First-principles data

monoclinic YAlTa₂O₈ [No. 3] by r²SCAN → formation energy per atom -3.34 eV/atom
orthorhombic CdGePAs [No. 24] by r²SCAN → formation energy per atom -0.15 eV/atom
orthorhombic InGe₂Te₃ [No. 71] by rMS-RPBEl (remark: doubtful: it includes the strain energy of another functional's geometry) → formation energy per atom -0.12 eV/atom
monoclinic GaSiGe₂C₃N [No. 6] by GGA-PBEsol → formation energy per atom 0.00 eV/atom